PH3/α-cristobalite SiO2(101) with 4.9 F nm⁻², not dissociated, surface concentration 0.61E14 cm-2 by r2SCAN+rVV10 => min. nonbonded d(P···Si), P in adsorbate, Si in surface 3.86 angstrom, largest change in P-H bond length on adsorption -0.002 angstrom